DFT results

r2SCAN+rVV10 predicts that In2KI3 (space group #139) has a hole effective mass in the ab plane of 0.26 mₑ and a hole effective mass along the c axis of 4.4 mₑ.
r2SCAN+rVV10 predicts that BiZnBa2P (space group #11) has a b-axis electron effective mass of 0.43 mₑ, a mn* at 20° to the bc-plane normal of 0.53 mₑ and a conduction-band effective mass at 20° from the c axis of 1.0 mₑ.